DFT results

Calculations on Se vacancy in GeSiSe4 in P21 with the study of a defect in HSE06 (in r2SCAN+rVV10's lattice) yield a HSE06 donor ionization energy of 2.08 eV and a distance of the deepest anion-vacancy transition level from the closest band edge in HSE06 of 0.49 eV.

Calculations on monoclinic NaSb3O8 in P2_1/c with r2SCAN yield a bulk modulus of 157 GPa.

Calculations on triclinic Y13HfGe7Se7 in P-1 with HSE06 yield a theoretical band-gap energy of 0.00 eV.

Calculations on cubic ordered In0.75Al0.25As(210) in P-43m with r2SCAN+rVV10 yield an E_surf of 0.90 J m-2.

With r2SCAN, we obtain for tetragonal PbMg16Hf15N32(100) in P-4m2 an E_surf of 1.29 J m-2.

Calculations on monoclinic germanium(II) sulfide in P2_1/m with r2SCAN+rVV10 yield a magnetic moment of 0.00 Bohr magnetons per atom.

With r2SCAN, we obtain for rhombohedral CsZr6C4Bi3 in R-3m a theoretical band-gap energy of 0.00 eV.

Calculations on Rb2NaNbF6 in I4/mmm with r2SCAN yield a formation energy of -3.08 eV atom⁻¹.